Within G0W0 with the Wannier-Mott model (from r²SCAN), SnGeO4 in Cmmm (remark: with the binding by the Wannier-Mott model) is found to have a theoretical optical gap by G0W0 and the Bethe-Salpeter equation of 3.30 eV and an energy of the lowest direct exciton by G0W0 and the Bethe-Salpeter equation of 3.30 eV.
Within r²SCAN+rVV10, NdAgSn in P63mc is found to have a density of 8.23 g/cm³, an energy above competing phases of -62 meV/atom and a states at Fermi level of 0.13 per eV per atom.
Within r²SCAN+rVV10, the (103) surface plane of chalcopyrite CdGeAs2 is found to have a surface energy of 0.75 J/m2.
Within HSE, Mg4Nb2O9 in P-3c1 is found to have a theoretical band gap of 5.27 eV.
Within r²SCAN+U, BaCoSiO4 in P63 is found to have a bulk modulus of 76 GPa.
Within r²SCAN, Sr2RhZn in R3m is found to have a net magnetic moment of 0.00 μB/atom.
Within GGA-PBEsol, Ta3B2 in P4/mbm is found to have a volume of 12.4 Å³/atom.
GaSe2 in P-1 was studied in QSGW with the vertex, where its band gap by QSGW with the vertex equals 2.03 eV and its least direct gap by QSGW with the vertex equals 2.03 eV.
Within r²SCAN, MnRhBe2 in Fm-3m is found to have a volume of 10.6 Å³/atom.
ZnZrN2 in Pna21 was studied in r²SCAN+rVV10, where its bulk modulus equals 142 GPa.
Within r²SCAN+rVV10, a neutral copper monovacancy (VCu) in CuHg2GaTe4 in I-42m (Cu-rich) is found to have a formation energy of 0.10 eV.
The (001) surface of Bi11NiF36 in C2 was studied in GGA-PBEsol (remark: perhaps lowered by a distortion), where its surface energy equals 0.41 J/m2.
Within r²SCAN+U, the (11-2) surface plane of Li3Ti2V3O10 in P-1 (on: cation) is found to have an adsorption energy of CO on a metal or metalloid ion of -0.71 eV, an adsorption energy of H2O on a metal or metalloid ion of -0.94 eV and an adsorption energy of CO on a metal or metalloid ion less that of H2O of 0.23 eV.
Sr2IrZn in R3m was studied in rev-vdW-DF2, where its formation energy equals -0.32 eV/atom.
Within r²SCAN, CaPd5P2 in Immm is found to have a density of 8.01 g/cm³, an energy above competing phases of 47 meV/atom, a cohesive energy of 4.39 eV/atom and a states at Fermi level of 0.61 per eV per atom.
Within HSE, Ga27As25N2 in P1 is found to have a density of 5.33 g/cm³ and an energy above competing phases of 62 meV/atom.